According to DFT (r2SCAN), Zr3SiC2 in P6_3/mmc has an electrons per atom (filled shells, Zr 4d) of 2.9, an electrons per atom (filled shells, Si 3p) of 2.8, a band centre from the Fermi level (filled shells, Si 3p) of -2.66 eV, an electrons per atom (filled shells, C 2p) of 3.3 and a band centre from the Fermi level (filled shells, C 2p) of -3.13 eV.
At the DFT (r2SCAN) level, TiPdAs in P-62m shows an electrons per atom (filled shells, As 4p) of 3.9 and a band centre from the Fermi level (filled shells, As 4p) of -4.76 eV.
At the r²SCAN+rVV10 level, defect chalcopyrite HgIn2Te4 in I-4 shows an electrons per atom (filled shells, Hg 5d) of 10, a band centre from the valence band top (filled shells, Hg 5d) of -6.81 eV, an electrons per atom (filled shells, In 5s) of 1.1, a band centre from the valence band top (filled shells, In 5s) of -5.96 eV, an electrons per atom (filled shells, In 5p) of 1.8 and an electrons per atom (filled shells, Te 5s) of 1.8.
According to DFT (r2SCAN), Ru2ZrAl in P4/mmm has an electrons per atom (filled shells, Ru 4d) of 7.5, a band centre from the Fermi level (filled shells, Ru 4d) of -2.09 eV, an electrons per atom (filled shells, Zr 4d) of 2.9, a band centre from the Fermi level (filled shells, Zr 4d) of -2.53 eV, an electrons per atom (filled shells, Al 3p) of 2.0 and a band centre from the Fermi level (filled shells, Al 3p) of -3.34 eV.
According to r²SCAN+U, Sr3CrSbO7 in I4mm has an electrons per atom (filled shells, O 2p) of 5.2 and a band centre from the valence band top (filled shells, O 2p) of -3.75 eV.
According to DFT (r2SCAN), BaSr2Au2 in P2_1/m has an electrons per atom (filled shells, Ba 5p) of 6.0, a band centre from the Fermi level (filled shells, Ba 5p) of -14.45 eV, an electrons per atom (filled shells, Au 5d) of 9.9 and a band centre from the Fermi level (filled shells, Au 5d) of -4.74 eV.
At the DFT (r2SCAN) level, LaYCu2Ge2 in P-3m1 shows an electrons per atom (filled shells, Cu 3d) of 9.7, a band centre from the Fermi level (filled shells, Cu 3d) of -3.41 eV, an electrons per atom (filled shells, Ge 4s) of 1.4, a band centre from the Fermi level (filled shells, Ge 4s) of -8.79 eV, an electrons per atom (filled shells, Ge 4p) of 3.4 and a band centre from the Fermi level (filled shells, Ge 4p) of -2.46 eV.
According to DFT (r2SCAN), SrGa2AlGe in Imm2 has an electrons per atom (filled shells, Ga 4s) of 1.1, a band centre from the Fermi level (filled shells, Ga 4s) of -6.84 eV, an electrons per atom (filled shells, Ga 4p) of 2.3, a band centre from the Fermi level (filled shells, Ga 4p) of -3.82 eV, an electrons per atom (filled shells, Al 3p) of 2.0 and a band centre from the Fermi level (filled shells, Al 3p) of -4.28 eV.